Crystal; Space group; Method; Volume [Å³/atom]
LiVCl6; No. 148; r2SCAN+rVV10; 21.1
Cs2SnTe3; No. 2; HSE06; 50.5